Simulation summary

formula, system, functional, remark, result
C on O's site near the interface of amorphous HfO2 on amorphous InGaZn4O7, 0.2 Å into the amorphous HfO2 from interface 1, HISS, one site in one model; a metastable level in HSE06; includes a wider rearrangement of the stack; the same calculation in HSE06 missed its lab check, +3/+2 CTL referenced to the VBM of amorphous InGaZn₄O₇ 3.14 eV; +1/0 CTL referenced to the VBM of amorphous InGaZn₄O₇ 3.32 eV
N-decorated O vacancy near the interface of amorphous Al₂O₃ on amorphous InGaZn₄O₇, "0.7 Å deep in a-Al₂O₃, measured from interface 1", r2SCAN, one site in one model; one charge is only metastable; the same calculation in HSE06 missed its lab check, 0/-1 CTL referenced to the VBM of amorphous InGaZn₄O₇ 1.40 eV